{"compound": "MoSi₂", "space_group": "I4/mmm, tetragonal", "system": "Zr_Si", "method": "optB86b-vdW on r2SCAN geometries", "remark": "not checked against measurements; may not be converged with the cell's size", "Zr impurity formation energy, referenced to bulk Zr and bulk Si [eV]": 1.82}
{"compound": "excess chlorine atom in a-W₄N", "system": "in one cell, at the highest saddle of the easiest endless path, with nearby atoms W 2.33, W 2.39, W 2.47, W 2.52, N 2.60, W 2.71, W 2.97 Å away, without zero-point energy", "method": "r2SCAN meta-GGA", "remark": "not checked against measurements; an unconverged hop may be higher; for H in metallic glasses such barriers are mostly above the measured ones; a learned potential made the glass", "activation energy of permeability (per atom, from Cl₂ gas) [eV]": 4.24}
{"compound": "N diffusion along the (101̄3)[12̄10] symmetric tilt grain boundary in hcp Ru", "method": "r2SCAN meta-GGA", "remark": "this method missed its lab check", "relative energy of substitutional N, referenced to the most stable N state there [eV]": 1.45, "relative energy of interstitial N, referenced to the most stable N state there [eV]": 0.00}
{"compound": "reaction [Ir(H₂O)₆]³⁺ + C₂H₇NO ⇌ [Ir(C₂H₇NO)(H₂O)₄]³⁺ + 2 H₂O in aqueous solution", "system": "ligand, in any protonation state: ethanolamine", "method": "r2SCAN-D4/SMD//B3LYP-D4 with no outer waters", "remark": "the same calculation in ωB97M-V/SMD missed its lab check; the method's mean absolute error on like measurements is 10.1 log units", "log stability constant (log₁₀ K) at 25 °C": 19.0}
{"compound": "bixbyite In₂O₃", "space_group": "Ia3̄, cubic", "system": "S_O, charge 0, C1 symmetry, local vibrational mode: the only one, mainly a stretch of In-S, in a phonon gap", "method": "HSE06 at r2SCAN's lattice", "remark": "its lab check passed, but had no case like this; may lie within the host's longitudinal optical band", "harmonic frequency [cm^-1]": 272}
{"compound": "gaseous ZrCpMe", "system": "name: (cyclopentadienyl)(methyl)zirconium", "method": "binary-encounter-Bethe (BEB) theory on G0W0 levels//ωB97X-D3(BJ)", "remark": "not checked against measurements", "total electron ionization cross section at 8 eV [Å²]": 0.863, "total electron ionization cross section at 10 eV [Å²]": 2.17, "total electron ionization cross section at 12 eV [Å²]": 3.85, "total electron ionization cross section at 15 eV [Å²]": 6.68, "total electron ionization cross section at 20 eV [Å²]": 11.3, "total electron ionization cross section at 30 eV [Å²]": 17.4}
{"compound": "clean Cu(111)", "system": "C atom (in CH3Al; bonded to 3 H and Al) of the adsorbed product of the step AlMe2* → AlMe* + Me* (earlier: AlMe3 monomer dissociates at its bond to Me), coverage 1.14 per nm²", "method": "r2SCAN on r2SCAN+rVV10 geometries", "remark": "the product may have lower forms; the hole is probably overscreened in this small cell", "final-state partial charge on C from Bader analysis, including the charge of the core hole [e]": -1.38, "adsorbate's uptake of Bader electrons in response to core ionisation (overstates the charge transfer)": 0.90}
{"compound": "clean, 2×1-reconstructed (001) face of germanium", "system": "band of the Ge-H stretch of GeH bonded to three Ge (one mode per cell) at the reacting site after the step GeH4(g) → GeH3* + H* (at the two atoms of one dimer (bare Ge and bare Ge)), 2.6 nm² cell", "method": "rev-vdW-DF2", "remark": "not checked against measurements; the product may have lower forms", "IR intensity per cell with the field normal to the surface [km/mol]": 20}
{"compound": "SiO₂(101) surface in the α-cristobalite phase with a silanol number of 4.9 OH/nm² (single silanols)", "system": "etch step (*O)TiF3 + HF(g) + H2O(g) → *OH + H2O(g) + TiF4(g) (HF breaking the last Ti-O back bond, with H2O as the proton's relay; once the site has reacted with 2 HF; Ti in place of the reacting Si atom; the site also has a dative bond to *OH), 1.63 nm² cell", "method": "r2SCAN+rVV10", "remark": "not checked against measurements", "simultaneous adsorption energy of both reactant molecules (below zero when bound) [eV]": -1.51}
{"compound": "WC", "space_group": "P6̄m2, hexagonal", "system": "argon diffusing interstitially, at rest Ar takes a site of C and pushes that atom out, at the highest saddle for diffusion in three dimensions, Ar next to 5 W and 4 C, host C displaced off the lattice sites", "method": "r2SCAN meta-GGA", "Bader charge on Ar [e]": -0.36, "V_Bader(Ar) [Å3]": 10.5}
{"compound": "the aqueous cleavage of the B-N bond of B(NH2)2-NHB(NH2)2 (a cluster model of boron nitride) by HF with H3O⁺", "system": "3 further explicit waters, etchant at 1 mol/L, its parts already together, associative path", "method": "ωB97M-V/SMD//B3LYP-D4", "remark": "this method missed its lab check; probably overstates the barrier, as another protonated group would leave first", "gas-phase electronic energy component of the Gibbs free energy of activation at 25 °C [kJ/mol]": 95.5, "solvation contribution to the Gibbs free energy of activation (implicit solvent, 25 °C) [kJ/mol]": -4.1, "ZPE correction to the activation free energy at 25 °C [kJ/mol]": -12.3, "thermal enthalpy component of the free energy barrier at 25 °C [kJ/mol]": 3.0, "ΔG‡ − ΔH‡ at 25 °C (entropic term, −TΔS‡) [kJ/mol]": -6.9}
{"compound": "HfO2", "space_group": "Pca21", "system": "N on O's site next to Sr on Hf's site, charge 0, spin 1/2, on the O site with 3 Hf at a mean 2.10 Å, about C1 symmetry, nucleus: O with 3 Hf at 2.06 to 2.15 Å, 2.65 Å from the atom with the most spin", "method": "HSE06 hybrid DFT", "remark": "the electron may be partly the host's own", "principal component of A(¹⁷O) with the smallest absolute value [MHz]": -6.78, "principal component of A(¹⁷O) with the second-largest magnitude [MHz]": -6.93, "oxygen-17 hyperfine interaction tensor eigenvalue farthest from zero [MHz]": -23.3, "core spin-polarisation contribution to A_iso(¹⁷O) [MHz]": 4.20}
{"compound": "Y at the Mo(110)/α-Al₂O₃(0001) coincidence interface with Al-terminated α-Al₂O₃", "system": "one solute atom per 0.77 nm², matched at 11:4 surface cells, rotated by 7.1°, Al2O3 strained by 2.4% and -3.9%", "method": "RPBE", "remark": "the same calculation in r2SCAN missed its lab check; an idealized interface, with no sites tried inside the Al2O3; the cell's two interfaces act on each other across the thin layer", "Δ(2γ_int) per solute atom in the Rice-Wang model, solute on the Mo fracture surface (negative = embrittling) [eV]": 0.22}
{"compound": "bare Co(0001)", "system": "ordered monolayer of the thiol C18H38S (R-SH → RS* + ½ H2, R = octadecyl)", "method": "optB88-vdW on rev-vdW-DF2 geometries", "remark": "this kind of calculation missed its lab check", "coverage Γ of lowest E per molecule (tested at 3.81, 4.76 and 5.44) [molecules/nm²]": 5.44}
{"compound": "gaseous Si(nPr)(OMe)2", "system": "name: dimethoxo(propyl)silicon", "method": "binary-encounter-Bethe (BEB) theory on G0W0 levels//ωB97X-D3(BJ)", "remark": "not checked against measurements", "total electron ionization cross section at 50 eV [Å²]": 20.4, "total electron ionization cross section at 70 eV [Å²]": 21.8, "total electron ionization cross section at 100 eV [Å²]": 21.3, "total electron ionization cross section at 200 eV [Å²]": 17.0, "total electron ionization cross section at 500 eV [Å²]": 9.99, "total electron ionization cross section at 1000 eV [Å²]": 6.06}
{"compound": "monoclinic Ga₂O₃", "system": "Be_Ga-Sn_Ga pair, charge +1, spin 1/2, on the Ga site with 4 O at a mean 1.84 Å and the Ga site with 6 O at a mean 2.00 Å, about Cs symmetry, nucleus: Ga with 4 O at 1.83 to 1.88 Å, 3.36 Å from the atom with the most spin, mean of 2 alike", "method": "DD-PBE0 on HSE06 geometries", "remark": "the isotropic part lacks core polarization", "gallium-69 contact hyperfine constant [MHz]": -2.95, "b(⁶⁹Ga) (axial hf term, A∥ = a + 2b) [MHz]": 0.43}
{"compound": "the reaction Ir(CH2CHCHCH2)(Cp)* → Ir(cyclo[CCHCHCHCH])(CH2CHCHCH2)* + H* on Ir(211) precovered with 7.7 O per nm²", "system": "1.82 nm² cell", "method": "RPBE//rev-vdW-DF2", "remark": "the reactant is unbound in this method, so this means little", "ETS − EIS, with the adsorbed reactant as initial state [eV]": 1.46}
{"compound": "polar Pca2₁ phase of ZrO₂ with 6.25 cat.% Nd and compensating vacancies on 1.56% of O sites", "system": "(001) film at -2% biaxial strain, one quasi-random Zr30Nd2O63 cell, single domain, axis 1 the long one and 3 along the polarization as counted from fluorite", "method": "DFT-LDA", "remark": "not checked against measurements", "out-of-plane d33,f of a substrate-clamped film [pm/V]": -4.08}
{"compound": "Sb_2 on clean TiC(100)", "system": "lowest form found, unreacted with the surface", "method": "RPBE", "remark": "the same calculation in r2SCAN+rVV10 missed its lab check", "Eb/n relative to isolated adatoms (positive = attractive) [eV]": 0.50, "detachment energy of one atom to an isolated adatom [eV]": 1.01, "cluster binding energy per atom with respect to atoms in vacuum (> 0 if bound) [eV]": 2.53}
{"compound": "gas-phase ion-pair formation e⁻ + Se(NEt2)(OH) → Se(NEt2)⁺ + OH⁻ + e⁻", "method": "CCSD(T)//ωB97X-D3(BJ)", "remark": "not checked against measurements", "thermochemical onset at 0 K [eV]": 8.22}
{"compound": "lone calcium adatom on suspended monolayer 1H-WS₂ with one oxygen dopant replacing an S atom of the upper face", "method": "r2SCAN+rVV10", "remark": "this method missed its lab check", "binding strength at the deepest site, measured from the isolated atom (positive if bound) [eV]": 1.99, "ETS − E_free atom for penetration through the sheet [eV]": 5.24, "formation energy at the most stable site, referenced to bulk Ca [eV]": 0.25, "energy relative to bulk Ca at the transition state for passing through [eV]": 7.47, "energy relative to an adatom on the pristine sheet at its deepest site [eV]": -0.77, "energy relative to an adatom on the pristine sheet at the transition state for passing through [eV]": 6.45}
{"compound": "Nb at the coincidence interface of Cu(111) with Ta-terminated WC-type TaN(0001)", "system": "one solute atom per 0.66 nm², matched at 4:3 surface cells, rotated by 30°, TaN strained by -0.6% and -0.6%", "method": "DFT (PBEsol)", "remark": "the same calculation in r2SCAN missed its lab check; an idealized interface, with no sites tried inside the TaN; the conductor would break within itself first", "Δ(2γ_int) per solute atom in the Rice-Wang model, solute on the Cu fracture surface (negative = embrittling) [eV]": 0.61}
{"compound": "amorphous Si3N4 with 4.3 NH2 and 4.3 NH per nm²", "system": "etch step (*N)2SiF2 + HCl(g) → (*N)SiClF2 + *NH (HCl breaking the Si-N back bond; once the site has reacted with 1 HF), at the Si that starts bonded to F at 1.59, F at 1.60, N at 1.71 and N at 1.73 Å, whose 1.71 Å bond breaks, 1.16 nm² cell", "method": "RPBE//r2SCAN+rVV10", "remark": "not checked against measurements; its edge-sharing tetrahedra may be unusually reactive; one patch of a glass that a learned potential made; one site of one small amorphous model; the surface is metastable, as it has a lower form", "product energy relative to the separated reactants [eV]": 0.18}
{"compound": "bare anatase TiO2(101)", "system": "reaction TiCl4 → TiCl3* + Cl* (dissociative adsorption), 1.16 nm² cell", "method": "r2SCAN+rVV10", "energy of the slab's highest occupied state with respect to vacuum prior to reaction [eV]": -7.85, "vacuum-aligned lowest empty level of the slab before the surface reaction [eV]": -4.97, "Δμ⊥ per cell (TS minus unreacted surface, positive toward vacuum) [e Å]": -0.28}